Computed values

Formula	Space group	Functional	Remark	Calculated electron–hole binding energy counted in the optical gap E_opt [eV]
Ca2WPN5	Ima2, #46	the Wannier-Mott model (on r2SCAN's masses and permittivity)	by the Wannier-Mott model	0.15
Ag2PdCl5	P-1, #2	the Wannier-Mott model (on r2SCAN's masses and permittivity)	-	0.04
B4 MgSe	-	the Wannier-Mott model (on r2SCAN's masses and permittivity)	-	0.12
NaSrP	P-62m	the Wannier-Mott model (on r2SCAN's masses and permittivity)	by the Wannier-Mott model	0.05